formula & space group & theory & formation energy [eV/atom] & expt. \\
\hline
cubic BaO & F$\bar{4}$3m & DFT-r2SCAN & -2.66 & BaO (cubic, Fm-3m): formation enthalpy = -2.892 eV/atom (293 K) \\
tetragonal MoGeSi & P4/nmm & DFT-r2SCAN & -0.31 & - \\
cubic PdBe$_2$Al & Fm$\bar{3}$m & DFT-r2SCAN & -0.30 & - \\
tetragonal Ti$_2$Ge$_2$SbTe & P4/nmm & DFT-r2SCAN & -0.53 & - \\